Computed values

Calculations on a complex of fluorine substituting for oxygen and the hydrogen interstitial in monoclinic hafnium oxide (charge +1, spin 1/2, on the O site with 3 Hf at a mean 2.08 Å, about C1 symmetry, nucleus: Hf with 7 O at 2.03 to 2.29 Å, 3.53 Å from the atom with the most spin) with PBEsol on HSE06 geometries (remark: hardly checked against measurements for such a metal; this charge is never the stable one; the orbital term is left out, and may be large; the isotropic part lacks core polarization) yield an isotropic hyperfine coupling constant of ¹⁷⁷Hf of 13.7 MHz and a dipolar ¹⁷⁷Hf hyperfine coupling constant T (A∥ = a_iso + 2T) of -0.45 MHz.

Calculations on an oxygen–zirconium divacancy in HfZrO4 (HZO) (space group Pc) (polar orthorhombic phase, Hf and Zr in alternate (001) planes, charge -3, spin 1/2, on the O site with 1 Hf and 2 Zr at a mean 2.11 Å, about C1 symmetry, nucleus: Hf with 6 O at 2.02 to 2.22 Å, 3.53 Å from the atom with the most spin) with HSE06 (remark: the isotropic part lacks core polarization) yield an isotropic hyperfine coupling constant of ¹⁷⁷Hf of 192 MHz and a dipolar ¹⁷⁷Hf hyperfine coupling constant T (A∥ = a_iso + 2T) of 9.78 MHz.